Simulation summary

compound & symmetry & functional & mean linear CTE at 300 K (r2SCAN+U, full QHA) [×10⁻⁶ K⁻¹] & absolute ratio of negative- to positive-Grüneisen mode contributions to thermal expansion at 300 K, calculated with r²SCAN+U [%] \\
\hline
MgVO3 & Cmcm & r2SCAN+U & 1.7 & 67 \\
NiWO4 & P2/c & r2SCAN+U & 7.1 & 0.00 \\
HfVO4 & P2/c & r2SCAN+U & 6.7 & 0.00 \\
MgV4O10 & P-1 & r2SCAN+U & 8.1 & 1 \\
MnSc2O4 & Fd-3m & r2SCAN+U & 6.5 & 8 \\
YMoO3 & Pnma & r2SCAN+U & 7.2 & 0.00 \\